Compound  System  Theory  Remark  Result
freestanding HfO2 membrane with (010) faces and 6 cation layers, derived from the polar oIII polymorph (Pca2_1)  polar axis along c, 1 O per surface replaced by 2 Cl each, per 26 Å² cell  r²SCAN+rVV10  not checked against measurements  mean cation Bader charge in cation layer 1 (counted from the surface, mean of both faces) 2.56 e; mean cation Bader charge in cation layer 2 (counted from the surface, mean of both faces) 2.66 e; mean cation Bader charge in cation layer 3 (counted from the surface, mean of both faces) 2.66 e
unsupported 8-cation-layer ZrO2 (111) slab cleaved from the cubic Fm-3m phase  adsorbates: none, symmetry: constrained  r²SCAN+rVV10  not checked against measurements; keeps its phase only while its symmetry is held  mean cation Bader charge in cation layer 1 (counted from the surface, mean of both faces) 2.69 e; mean cation Bader charge in cation layer 2 (counted from the surface, mean of both faces) 2.72 e; mean cation Bader charge in cation layer 3 (counted from the surface, mean of both faces) 2.72 e; mean cation Bader charge in cation layer 4 (counted from the surface, mean of both faces) 2.72 e
freestanding Hf0.5Zr0.5O2 membrane with (001) faces and 6 cation layers, derived from the polar oIII polymorph (Pca2_1)  [001] polar axis, Hf and Zr on alternating atomic planes, adsorption of 2 H2O per face plus transfer of 1 H⁺ from the positive to the negative face in each 26 Å² cell  r²SCAN+rVV10  not checked against measurements  mean cation Bader charge in cation layer 1 (counted from the polarization's positive face) 2.68 e; mean cation Bader charge in cation layer 2 (counted from the polarization's positive face) 2.67 e; mean cation Bader charge in cation layer 3 (counted from the polarization's positive face) 2.67 e; mean cation Bader charge in cation layer 4 (counted from the polarization's positive face) 2.67 e; mean cation Bader charge in cation layer 5 (counted from the polarization's positive face) 2.67 e; mean cation Bader charge in cation layer 6 (counted from the polarization's positive face) 2.68 e